Computed values

We ran HSE06 ΔSCF on r²SCAN+rVV10 geometries on a surface Zr atom (bonded to 6 O, and to Cl of the adsorbate; 1.5 Å below the adsorbate-free surface's top heavy atom) beside reacted SOCl2 (split into OS (on O and Zr), HCl (with H from the slab, on Zr) and Cl (on Zr)) on hydroxylated monoclinic ZrO2(-111), with 4.5 bridging OH per nm² (coverage 0.75 per nm²) (remark: its lab check passed, but had no case like this; its calibration, in a metal, may not carry over; other products may be lower; less sure for a transition metal in a compound) and found that its Zr 3d5/2 binding energy (referenced to the vacuum level of the adsorbate-free surface, calibrated to one measured line) is 186.28 eV.